Calculated properties

DFT (r2SCAN) predicts that ZrSrN₂ (space group P4/nmm, no. 129) has an E_compound − E_competing phases of -88 meV atom⁻¹. r2SCAN+U ΔSCF, scaled to measurement predicts that Y₇H₂O₇F₅ (space group R3, no. 146) has an estimated lowest 4f→5d absorption energy of Ce³⁺ of 2.54 eV. r2SCAN+rVV10 gives InTaRu₂(110) (space group Fm3̄m, no. 225) a surface formation energy of 2.68 J m-2. r2SCAN+rVV10 gives C₁₂As₄N₁₂BrF₃₁(011̄) (space group P1, no. 1) a surface formation energy of 0.12 J m-2. DFT (r2SCAN) predicts that the (110) surface of SrAcAlTiO6 (space group F-43m) has a surface formation energy of 1.50 J m-2. hybrid DFT (HSE06) gives KBiO3 (space group R-3c) an E_f of -1.10 eV/atom. DD-r2SCANH with spin-orbit coupling gives WSbAsSe₂ (space group Pca2₁, no. 29) a theoretical band-gap energy of 0.90 eV. DFT (r2SCAN) gives silicon diselenide (space group I4̄3m, no. 217) a magnetization M of 0.00 μ_B/atom. DFT (r2SCAN) gives SnIn₂ZnN₄ (space group Pmn2₁, no. 31) a volume of 14.5 Å^3/atom. a hydrogen-like model (on r2SCAN's band mass) gives Li replacing Mg in ZnMg₃O₄ (space group Pm3̄m, no. 221) (remark: a hydrogen-like estimate) a dopant acceptor level above the VBM of 0.09 eV and a depth of the defect's deepest level from the nearer band edge of 0.09 eV. DFT (r2SCAN) gives HfLuBa₂HO₅ (space group Pma2, no. 28) a clamped-ion permittivity ε∞ computed with the r2SCAN functional of 4.22. r2SCAN+rVV10 gives Er₃O₃SeCl (space group R3̄m, no. 166) (remark: 4f levels left out) a theoretical Eg^dir of 2.73 eV. r2SCAN+rVV10 gives Be₄CdTe₅(010) (space group Cmc2₁, no. 36) a surface formation energy of 0.47 J m-2. DFT (r2SCAN) predicts that Zr₄HgN₃(0001) (space group R3m, no. 160) has a surface formation energy of 1.70 J m-2. NEVPT2 gives magnesium tantalate (space group P312, no. 149) a position of the ³T_2(³F) band of Ni²⁺ of 0.76 eV, a Ni²⁺ ³A_2 → ³T_1(F) transition energy of 1.30 eV and a Ni²⁺ ³T_1(P) band position of 3.01 eV. DFT (r2SCAN) predicts that TiPd8 (space group I4/mmm) has a K0 of 189 GPa. hybrid DFT (HSE06) predicts that AsS₃ (space group P321, no. 150) has a theoretical band-gap energy of 2.78 eV. DFT (r2SCAN) predicts that Hf₂C (space group R3̄m, no. 166) has a K0 of 141 GPa. r2SCAN+rVV10 gives Bi₂SnPtRh₂ (space group P6₃/mmc, no. 194) a density of 12.57 g/cm3, a cohesive energy per atom of 4.69 eV/atom and a DOS(EF) of 0.468 per eV per atom. DFT (r2SCAN) predicts that RhRu₂Ge₃(010) (space group P2₁2₁2₁, no. 19) has a workfunction of 4.57 eV. r2SCAN+rVV10 predicts that Cd₂Sb₂AsI (space group C2/c, no. 15) has a magnetization M of 0.00 μ_B/atom. DFT (r2SCAN) gives Ru₅Si(112̄0) (space group P6̄2m, no. 189) a surface formation energy of 2.37 J m-2. r2SCAN+rVV10 predicts that the (001) surface of Na3SbO (space group C2/m) has a surface formation energy of 0.27 J m-2. DFT (PBEsol) predicts that GaMo₂B₂(001) (space group Pmmn, no. 59) has a workfunction of 3.95 eV.